hexagonal yttrium aluminum nitride (Y3AlN2) in P63/mmc
functional: DFT-r2SCAN
bare Drude plasma energy: 3.67 eV
lowest unscreened intraband plasma energy over electric-field directions: 1.30 eV
lowest-energy plasmon: 13.00 eV
localised surface plasmon Q factor (−ε1/ε2) for 633 nm light: 0.30
αs (opaque sample): 52 %
T_lum (film thickness 10 nm): 50 %

Zn5Ge in Cmmm
functional: DFT-r2SCAN
bare Drude plasma energy: 9.98 eV
lowest unscreened intraband plasma energy over electric-field directions: 9.82 eV
lowest-energy plasmon: 13.38 eV
localised surface plasmon Q factor (−ε1/ε2) for 633 nm light: 1.4
αs (opaque sample): 13 %
T_lum (film thickness 10 nm): 10 %

hexagonal YIr2Al3 intermetallic in P6/mmm
functional: DFT-r2SCAN
bare Drude plasma energy: 4.88 eV
lowest unscreened intraband plasma energy over electric-field directions: 3.34 eV
lowest-energy plasmon: 17.39 eV
localised surface plasmon Q factor (−ε1/ε2) for 633 nm light: 0.21
αs (opaque sample): 43 %
T_lum (film thickness 10 nm): 44 %

LaAg2Si2 in I4/mmm
functional: DFT-r2SCAN
bare Drude plasma energy: 4.33 eV
lowest unscreened intraband plasma energy over electric-field directions: 4.25 eV
lowest-energy plasmon: 13.48 eV
αs (opaque sample): 48 %
T_lum (film thickness 10 nm): 29 %
width of the energy range where the principal components of Re ε differ in sign: 0.00 eV

orthorhombic SrMg5In7 intermetallic in Imm2
functional: DFT-r2SCAN
bare Drude plasma energy: 5.16 eV
lowest unscreened intraband plasma energy over electric-field directions: 4.92 eV
lowest-energy plasmon: 11.14 eV
localised surface plasmon Q factor (−ε1/ε2) for 633 nm light: 0.75
αs (opaque sample): 22 %
T_lum (film thickness 10 nm): 14 %

rhombohedral FeCo6 intermetallic in R-3m
functional: DFT-r2SCAN
bare Drude plasma energy: 7.65 eV
lowest unscreened intraband plasma energy over electric-field directions: 7.52 eV
lowest-energy plasmon: 15.39 eV
localised surface plasmon Q factor (−ε1/ε2) for 633 nm light: 0.13
αs (opaque sample): 30 %
T_lum (film thickness 10 nm): 28 %

tetragonal calcium palladium copper antimonide (Ca2PdCu3Sb4) in P-4m2
functional: DFT-r2SCAN
bare Drude plasma energy: 4.11 eV
lowest unscreened intraband plasma energy over electric-field directions: 3.43 eV
lowest-energy plasmon: 13.86 eV
αs (opaque sample): 43 %
T_lum (film thickness 10 nm): 34 %
width of the energy range where the principal components of Re ε differ in sign: 0.30 eV

cubic Mn3Sn intermetallic in Pm-3n
functional: DFT-r2SCAN
bare Drude plasma energy: 3.46 eV
lowest-energy plasmon: 16.04 eV
localised surface plasmon Q factor (−ε1/ε2) for 633 nm light: 0.20
αs (opaque sample): 43 %
T_lum (film thickness 10 nm): 27 %
absorptive part ε2 of the interband dielectric function averaged from 800 to 2500 nm: 37

tetragonal FeRu4Ir4 intermetallic in I4/mmm
functional: DFT-r2SCAN
bare Drude plasma energy: 5.10 eV
lowest unscreened intraband plasma energy over electric-field directions: 4.86 eV
localised surface plasmon Q factor (−ε1/ε2) for 633 nm light: 0.55
αs (opaque sample): 23 %
T_lum (film thickness 10 nm): 8 %
width of the energy range where the principal components of Re ε differ in sign: 0.00 eV

hexagonal SnTi4SbN2 in P-6m2
functional: DFT-r2SCAN
bare Drude plasma energy: 4.61 eV
lowest unscreened intraband plasma energy over electric-field directions: 2.99 eV
lowest-energy plasmon: 15.78 eV
localised surface plasmon Q factor (−ε1/ε2) for 633 nm light: 0.10
αs (opaque sample): 41 %
T_lum (film thickness 10 nm): 26 %

orthorhombic YPd2Ga3 intermetallic in Cmcm
functional: DFT-r2SCAN
bare Drude plasma energy: 4.11 eV
lowest unscreened intraband plasma energy over electric-field directions: 3.57 eV
lowest-energy plasmon: 13.99 eV
localised surface plasmon Q factor (−ε1/ε2) for 633 nm light: 0.21
αs (opaque sample): 41 %
T_lum (film thickness 10 nm): 29 %

tetragonal CaPt2Ga2 intermetallic in I4/mmm
functional: DFT-r2SCAN
bare Drude plasma energy: 4.73 eV
lowest unscreened intraband plasma energy over electric-field directions: 4.22 eV
lowest-energy plasmon: 3.09 eV
photon-energy span of the clear window above the plasmon: 0.00 eV
localised surface plasmon Q factor (−ε1/ε2) for 633 nm light: 0.50
αs (opaque sample): 36 %

orthorhombic europium manganese oxide (EuMn2O5) in Pbam
functional: r2SCAN+U
bare Drude plasma energy: 0.23 eV
αs (opaque sample): 79 %
T_lum (film thickness 10 nm): 69 %
width of the energy range where the principal components of Re ε differ in sign: 0.00 eV
absorptive part ε2 of the interband dielectric function averaged from 800 to 2500 nm: 1.7

rhombohedral Sr3Cu2Ga7 intermetallic in R-3m
functional: DFT-r2SCAN
bare Drude plasma energy: 5.19 eV
lowest unscreened intraband plasma energy over electric-field directions: 4.47 eV
lowest-energy plasmon: 12.76 eV
localised surface plasmon Q factor (−ε1/ε2) for 633 nm light: 0.61
αs (opaque sample): 31 %
T_lum (film thickness 10 nm): 24 %

hexagonal Sc3Ag2Zn3 intermetallic in P-62m
functional: DFT-r2SCAN
bare Drude plasma energy: 4.13 eV
lowest unscreened intraband plasma energy over electric-field directions: 2.91 eV
lowest-energy plasmon: 12.24 eV
localised surface plasmon Q factor (−ε1/ε2) for 633 nm light: 0.49
αs (opaque sample): 36 %
T_lum (film thickness 10 nm): 33 %

orthorhombic calcium palladium silicide (CaPd3Si2) in Imma
functional: DFT-r2SCAN
bare Drude plasma energy: 3.57 eV
lowest unscreened intraband plasma energy over electric-field directions: 3.26 eV
lowest-energy plasmon: 14.47 eV
αs (opaque sample): 46 %
T_lum (film thickness 10 nm): 32 %
width of the energy range where the principal components of Re ε differ in sign: 0.00 eV